{"compound": "anatase TiO2", "space_group": "No. 141", "system": "Co_i migration, path: the lowest for long-range travel, charge +3", "method": "HSE", "remark": "a rival form or path lies close; not checked against measurements", "migration volume (positive if pressure raises the barrier) [Å³]": 1.2}
{"compound": "N2 on Mo(321)", "method": "rev-vdW-DF2", "shortest bond from adsorbate N to surface Mo [Å]": 2.11, "N-N bond length within the adsorbate [Å]": 1.39}
{"compound": "lithium–iron neutral-atom pair in isolation", "system": "head-on impact, CM-frame energies, lowest electronic state obtained", "method": "scalar-relativistic CCSD(T)", "remark": "not checked against measurements", "distance of closest approach (at 1 eV) [Å]": 1.616, "distance of closest approach (at 3 eV) [Å]": 1.374, "distance of closest approach (at 10 eV) [Å]": 1.078, "distance of closest approach (at 30 eV) [Å]": 0.843, "distance of closest approach (at 100 eV) [Å]": 0.611, "distance of closest approach (at 300 eV) [Å]": 0.4164}
{"compound": "4H-SiC", "space_group": "P63mc", "system": "interstitial Mo, 4H polytype, neutral, 1e20 defects/cm³, averaged over directions", "method": "HSE06 (partly with r2SCAN force constants) + T-matrix and Boltzmann transport", "remark": "the same calculation in r2SCAN missed its lab check; from a small supercell, whose images affect the defect strongly", "lattice thermal conductivity at 300 K (with only the defect's force-constant change, as if it had no mass) [W/(m K)]": 259}
{"compound": "hydrogen–tungsten neutral-atom pair in isolation", "system": "head-on impact, CM-frame energies, lowest electronic state obtained", "method": "scalar-relativistic Hartree-Fock", "remark": "not checked against measurements; lacks spin-orbit coupling, which matters here", "distance of closest approach (at 1 eV) [Å]": 1.278, "distance of closest approach (at 3 eV) [Å]": 1.179, "distance of closest approach (at 10 eV) [Å]": 0.993, "distance of closest approach (at 30 eV) [Å]": 0.776, "distance of closest approach (at 100 eV) [Å]": 0.547}
{"compound": "bare (010) face of beta-phase Ga2O3", "system": "reaction Ga* + ZrCl4(g) → [1 Zr in Ga's place, with 1 Cl adsorbed]* + GaCl3(g) at a top Ga atom (originally bonded to 3 O), A = 1.37 nm² per surface cell", "method": "ωB97M-V//r2SCAN+rVV10", "remark": "not checked against measurements; the surface is metastable, as it has a lower form", "reaction energy of the conversion [eV]": -2.40}
{"compound": "barium–gold neutral-atom pair in isolation", "system": "lowest state identified, spin-unrestricted SCF", "method": "scalar-relativistic r2SCAN", "net number of unpaired spins (0.4 Å apart)": 3, "net number of unpaired spins (0.45 Å apart)": 3, "net number of unpaired spins (0.5 Å apart)": 1, "net number of unpaired spins (0.6 Å apart)": 3, "net number of unpaired spins (0.7 Å apart)": 3, "net number of unpaired spins (0.8 Å apart)": 5}
{"compound": "the gas-phase dissociative ionization e⁻ + CF3CH2OH → CF3CH2⁺ (rearranged) + OH + 2 e⁻", "system": "parent molecule: 2,2,2-trifluoroethanol", "method": "PBE0-D3(BJ)//ωB97X-D3(BJ)", "thermochemical threshold energy at 0 K [eV]": 12.86}
{"compound": "reaction Ti(CH3)2Cp2(g) + 4 SiH3Cl(g) → TiSi2(s) + 2 SiCl2(g) + 6 C2H4(g) + 2 H2(g)", "method": "ωB97M-V with measured sublimation enthalpies and rev-vdW-DF2's formation energy of the solid", "remark": "this method missed its lab check", "reaction enthalpy at 298 K [eV]": 2.95}
{"compound": "ζ-Nb2O5", "system": "substitutional Si on the O site (SiO), 8f position, CN = 2 (Nb), average neighbour distance 1.94 Å", "method": "HSE", "remark": "this charge state isn't settled", "distance from the Si atom to its nearest neighbour, O (charge +6) [Å]": 1.76, "displacement of the Si atom from the lattice site (charge +6) [Å]": 2.13, "distance from the Si atom to its nearest neighbour, O (charge +3) [Å]": 1.76, "displacement of the Si atom from the lattice site (charge +3) [Å]": 1.95}
{"compound": "InGaZnO4", "space_group": "No. 10", "system": "substitutional P on the O site (PO), ordered cation arrangement, O site bonded to 2 Ga and 2 Zn at 2.03 Å on average, net magnetization 1 μB (q = +2), 0 μB (q = +1)", "method": "DD-r2SCAN", "remark": "one charge is never the lowest (negative U); such values missed their lab check", "relaxation energy (charge +2, from the geometry of charge +1) [eV]": 0.99, "Huang Rhys factor (charge +2, from the geometry of charge +1)": 35, "effective phonon energy (charge +2, along the +2/+1 configuration coordinate) [meV]": 24, "relaxation energy (charge +1, from the geometry of charge +2) [eV]": 1.09, "Huang Rhys factor (charge +1, from the geometry of charge +2)": 36, "effective phonon energy (charge +1, along the +2/+1 configuration coordinate) [meV]": 25}
{"compound": "Ru", "space_group": "P63/mmc", "system": "free-standing 0.95 nm thick (11-20) film, 7 atomic layers, 300 K, current along [0001], by projection on atomic spheres", "method": "r²SCAN", "remark": "magnetic here, unlike the bulk, perhaps spuriously; functionals differ widely on its moments", "share of the ballistic conductance (layer 1 from the top) [%]": 17.3, "share of the ballistic conductance (layer 2 from the top) [%]": 14.0, "share of the ballistic conductance (layer 3 from the top) [%]": 12.8, "share of the ballistic conductance (layer 4 from the top) [%]": 11.8}
{"compound": "the transition state of the gas-phase ligand exchange SiF4 + Al(CH3)2Cl → SiClF3 + Al(CH3)2F", "system": "singlet path, step 1 of 2", "method": "ωB97X-D3(BJ)", "Si-F distance (bond that the reaction breaks) [Å]": 1.76, "Si-F Mayer bond order (bond that the reaction breaks)": 0.71, "Al-Cl distance (bond that the reaction breaks) [Å]": 2.29, "Al-Cl Mayer bond order (bond that the reaction breaks)": 0.63, "Si-Cl distance (bond that the reaction forms) [Å]": 2.31, "Si-Cl Mayer bond order (bond that the reaction forms)": 0.70}
{"compound": "a-InZnO (In:Zn = 1:5)", "system": "Zn atom (bonded to 4 O at 1.96 to 2.09 Å), sample 2, generated by quenching, no defect introduced", "method": "HSE06 on r2SCAN geometries", "remark": "such values missed their lab check; a learned potential made the glass", "quadrupole coupling C_Q of ⁶⁷Zn [MHz]": 19.5}
{"compound": "an O vacancy holding two H in amorphous In-Ga oxide (In:Ga = 3:1)", "method": "HSE", "remark": "a learned potential made the glass; not checked against measurements; only 4 of 8 sites gave a value; a larger cell would probably lower r2SCAN's barrier at most sites", "standard deviation over sites of the lowest single-hop barrier (charge 0, from two H on metals to H2) [eV]": 0.11}
{"compound": "a-InGaO (In:Ga = 1:2)", "system": "O atom (bonded to 3 Ga; 2.74 Å from the defect) at an O vacancy (charge 0; the missing O was bonded to 2 In and 2 Ga; nearest metals Ga at 1.5 Å, In at 1.9 Å, In at 2.3 Å, Ga at 2.5 Å and Ga at 3.4 Å)", "method": "LAK on r2SCAN geometries", "remark": "such values missed their lab check; a learned potential made the glass", "quadrupole coupling C_Q of ¹⁷O [MHz]": 4.32}
{"compound": "reaction Ti(CH3NCH2)(N(CH3)2)2(Cp)* → Ti(N(CH3)2)2(Cp)* + CH3NCH2* on N/Ti-terminated TiN(100)", "method": "RPBE//rev-vdW-DF2", "remark": "this method puts whole depositions too far uphill", "reaction energy (each species adsorbed separately) [eV]": -0.39}
{"compound": "aqueous-phase hydrolysis of the Si-C linkage by H3O⁺ in the Si(OH)3-CH3 cluster representing a low-κ organosilicate dielectric", "system": "3 extra explicit H2O, [etchant] = 1 M, dissociative mechanism", "method": "B3LYP-D4/C-PCM", "remark": "this method missed its lab check; probably too high, as the hydronium must stay beside the bond", "Gibbs energy rise at 25 °C (between the two points that set ωB97M-V's barrier) [kJ/mol]": 173.4}
{"compound": "an isolated pair of neutral N and Cu atoms", "system": "lowest electronic state found, head-on collision, by centre-of-mass energy", "method": "scalar-relativistic r2SCAN", "remark": "not checked against measurements", "distance of closest approach (at 1000 eV) [Å]": 0.3699, "distance of closest approach (at 3000 eV) [Å]": 0.2289}
{"compound": "LuAg4", "space_group": "No. 87", "system": "geometry optimized at the r²SCAN level", "method": "LAK + Boltzmann transport with a constant relaxation time", "remark": "the same calculation in r2SCAN missed its lab check on Hall coefficients for a constant mean free path; a component's sign depends on the scattering that is assumed", "ordinary weak-field Hall coefficient at 295 K (negative if electron-like) (field along a) [×10⁻¹⁰ m³/C]": 1.04, "ordinary weak-field Hall coefficient at 295 K (negative if electron-like) (field along c) [×10⁻¹⁰ m³/C]": -1.15, "ordinary weak-field Hall coefficient at 295 K (negative if electron-like) (averaged over directions) [×10⁻¹⁰ m³/C]": 0.309}
{"compound": "In-Ga-Zn oxide (amorphous, 1:1:2 metal atomic ratio)", "system": "Zn atom (neighbours O at 1.89, 1.89 and 1.98 Å; nearest metal Zn at 2.65 Å; 4.63 Å from the defect) at an O vacancy holding one H (charge 0; as H on metal; the missing O was bonded to 1 In, 1 Ga and 2 Zn; nearest metals Zn at 1.9 Å, Ga at 2.0 Å, In at 2.1 Å, Zn at 2.3 Å and Zn at 3.4 Å)", "method": "HSE06 on r2SCAN geometries", "remark": "a learned potential made the glass; it may ionize in a larger cell; this form is never the stable one in HSE06", "net s spin on the atom (in its PAW sphere) [electrons]": 0.019, "net p spin on the atom (in its PAW sphere) [electrons]": 0.028, "net d spin on the atom (in its PAW sphere) [electrons]": 0.011}
{"compound": "6L MoSe2 (AbA/BcB/CaC/AbA/BcB/CaC)", "system": "site order: bottom to top, uppercase = anion", "method": "HSE06 on r2SCAN+rVV10 geometries", "remark": "not checked against measurements", "share of the conduction band minimum on layer 5 from the bottom [%]": 3, "share of the conduction band minimum on layer 6 from the bottom [%]": 0.00}
{"compound": "bare Cu(111) versus α-cristobalite SiO2(101) with 4.9 NH2 per nm²", "system": "initial uptake of HfCl4 with no inhibitor, 10 Pa precursor partial pressure", "method": "transition-state theory on r2SCAN+rVV10 (no better than guessing on published processes)", "remark": "this method missed its lab check on sticking probabilities; first steps on ideal surfaces, not a film's selectivity; the limits are for a further step that takes 1 s or no time; the slab has a lower form; this approach missed its lab check on selectivity; uptake on aminated cristobalite may be too high", "lower limit of log10 of the uptake rate on Cu(111) over that on aminated cristobalite (150 °C)": -3.0, "lower limit of log10 of the uptake rate on Cu(111) over that on aminated cristobalite (250 °C)": -4.8, "lower limit of log10 of the uptake rate on Cu(111) over that on aminated cristobalite (350 °C)": -5.7, "upper limit of log10 of the uptake rate on Cu(111) over that on aminated cristobalite (150 °C)": 0.0, "upper limit of log10 of the uptake rate on Cu(111) over that on aminated cristobalite (250 °C)": 0.7, "upper limit of log10 of the uptake rate on Cu(111) over that on aminated cristobalite (350 °C)": 1.5}
{"compound": "perovskite SrTiO3 with 2 Sr replaced by La and 2 Ti by Al in a supercell of 8 formula units", "system": "one quasi-random cell, stress-free, space group Cm, pseudocubic axes a ≤ b ≤ c, single domain at 0 K and fixed strain", "method": "GGA-PBEsol", "remark": "the same calculation in r2SCAN+rVV10 missed its lab check; functionals disagree on whether it's polar; the cell is polar, so this may be a frozen ferroelectric's response; omits the quantum motion that keeps real SrTiO3 non-polar", "mean static permittivity": 191, "static permittivity along a": 298, "static permittivity along b": 138, "static permittivity along c": 138}
{"compound": "the aqueous equilibrium [Sn(OH)4(H2O)2] + NH3 ⇌ [Sn(NH3)(OH)4(H2O)] + H2O", "method": "ωB97M-V/SMD//B3LYP-D4 with no outer waters", "remark": "not checked against measurements, and ωB97M-V/SMD's mean absolute error on binding constants is 8.1 log units", "log10 of the equilibrium constant at 25 °C": 5.5, "standard Gibbs energy of reaction at 25 °C [kJ/mol]": -31.4}
{"compound": "Si(001)-2x1:H", "system": "reaction Si2H6(g) + H* → Si2H5* + H2(g) (exchange with a surface group; the molecule's Si atom gives one of its own H atoms to the leaving group, and takes the surface's) at a surface Ge atom next to Ge, lateral cell area of 2.36 nm²", "method": "rev-vdW-DF2//r2SCAN+rVV10", "remark": "not checked against measurements", "adsorption energy before reaction (negative if bound) [eV]": -0.35, "reaction energy (from the separated reactants to the separated products) [eV]": -0.49, "reaction energy (from the separated reactants to the adsorbed products, before desorption) [eV]": -0.54, "desorption energy of the gaseous product [eV]": 0.05}
{"compound": "gaseous In(O2CH)3", "system": "name: tris(formato)indium", "method": "r2SCAN-D4//ωB97X-D3(BJ)", "remark": "not checked against measurements", "vertical ionization energy [eV]": 10.31, "adiabatic ionization energy (the cation is rearranged) [eV]": 10.12, "adiabatic electron affinity [eV]": 1.37, "anion vertical detachment energy [eV]": 3.19}
{"compound": "alpha-quartz SiO2", "space_group": "P3221", "system": "B on Si's site next to B on Si's site, charge -1, spin 1/2, about C1 symmetry, nucleus: O with 2 B at 1.59 to 1.61 Å, with the most spin", "method": "HSE", "net p spin on the atom (in its PAW sphere) [electrons]": 0.712}
{"compound": "the reaction AlH(CH3)2Cl* → Al(CH3)2Cl* + H* on Al-terminated RuAl(100)", "method": "RPBE//rev-vdW-DF2", "remark": "this method puts whole depositions too far uphill", "reaction energy (each species adsorbed separately) [eV]": 0.20}
{"compound": "substoichiometric polar Pca2_1 HfO2 with uncompensated oxygen vacancies occupying 3.12% of the O sublattice", "system": "monodomain (001) epilayer, biaxial strain ε∥ = 0%, Hf32O62 cell, longest lattice axis as 1, direction of P from the fluorite parent as 3", "method": "DFT-LDA", "remark": "not checked against measurements", "elastic constant C11 [GPa]": 421, "elastic constant C22 [GPa]": 400, "elastic constant C33 [GPa]": 365, "elastic constant C23 [GPa]": 132, "elastic constant C13 [GPa]": 131, "elastic constant C12 [GPa]": 170}
{"compound": "dissociation of adsorbed W(CH3) into adsorbed W and adsorbed CH3 on the Si-terminated (112) surface of tetragonal WSi2", "method": "r2SCAN+rVV10//rev-vdW-DF2", "remark": "this method puts whole depositions too far uphill", "reaction energy (each species adsorbed separately) [eV]": 0.04}
{"compound": "amorphous HfO2 with 6.7 OH/nm²", "system": "reaction O-H* + Hf(OtBu)4 → O-Hf(OtBu)3* + tBuOH (Hf(OtBu)4 = tetrakis(tert-butoxo)hafnium) at a full inhibitor layer of acetylacetone (enol) (bound by Hacac + OH* → C5H7O2* + H2O; 3.3 per nm²), less one molecule per cell,, slab cell with a surface area of 1.19 nm²", "method": "HSE06-D3(BJ)//r2SCAN+rVV10", "remark": "not checked against measurements; a surface atom is drawn up, over an unknown barrier; one patch of a glass that a learned potential made", "reaction energy (from the separated reactants to the adsorbed products) [eV]": 0.75, "reaction energy (from the separated reactants to the separated products) [eV]": 1.04}